Simulation summary

Compound & Case & Functional & Remark & BE(Cl 2p3/2) relative to the Fermi edge with single-line experimental calibration [eV] \\
\hline
uncovered (111) face of platinum & Cl atom (bonded to 3 Pt of the surface) of the adsorbed product of the step SiCl4 → SiCl3* + Cl*, surface coverage 0.94 nm⁻² & r2SCAN ΔSCF on r2SCAN+rVV10 geometries & its lab check passed, but had no case like this; the program warned about the relaxation's electronic state; the product may have lower forms & 198.42 \\